Calculated properties

According to DFT-PBEsol, HfZr2CN2 (I4mm) (+2.4% biaxial strain in the (001) plane, other dimensions held) has a density of states within about 0.2 eV of the Fermi level of 0.286 states/eV per atom. According to DFT-PBEsol, cobalt nickel ruthenium silicide (CoNi2RuSi4) (#6) (6 GPa) has a density of states within about 0.2 eV of the Fermi level of 0.388 states/eV per atom, a spin polarisation near the Fermi level of -28.20 % and a largest spin moment on one atom of 0.232 μB. At the DFT (LDA) level, Pd2PtNiSi4 (Pm) shows a density of states within about 0.2 eV of the Fermi level of 0.282 states/eV per atom. According to DFT-PBE, cobalt chromium fluoride (CoCrF4) (#65) has a density of states within about 0.2 eV of the Fermi level of 0.639 states/eV per atom, a spin polarisation near the Fermi level of 100 % and a largest spin moment on one atom of 3.358 μB.